oxidative addition RuH₂(PF₃)₃(g) + SiH₄(g) → RuH₃(SiH₃)(PF₃)₃(g) / PW6B95-D3(BJ) on a saddle from the learned potential OrbMol-v2 (remark: not checked against measurements; DFT didn't confirm this saddle) / transition-state electronic energy relative to the separated reactants (singlet path, step 2 of 2) -96.7 kJ/mol